First-principles data

With r²SCAN, we obtain for ordered BaS$_{0.5}$Te$_{0.5}$ in R$\bar{3}$m, rhombohedral (+1.5% equibiaxial strain in (0001)) a lattice constant a of 4.822 Å, a c of 23.12 Å, a mass per unit volume of 4.647 g/cm^3, a mean nearest-neighbour distance of 3.339 Å, a d$_{min}$(S–first shell) of 3.288 Å and a maximum first-shell bond length around sulfur of 3.288 Å.